Calculated properties

* Au3Ga2Al in Pmmn, (001) surface, 15.7 Å film: N12 (remark: doubtful: it includes the strain energy of another functional's geometry) specific surface energy 0.91 J/m²
* Hf3AuCu2Zn3(10-10) surface in #189, film thickness 12.0 Å: r2SCAN theoretical E_gap 0.00 eV
* barium disilicide in #212, point defect Y_Ba, 1 of 8 replaced: HSE06 (remark: doubtful: it includes the strain energy of another functional's geometry) substitution energy 0.49 eV
* MnCrFe4Pt2Pd4 in #2: PET-OMat-S (machine-learned potential) polycrystalline transverse sound velocity 2.548 km s⁻¹, Debye characteristic temperature from elastic data 349.0 K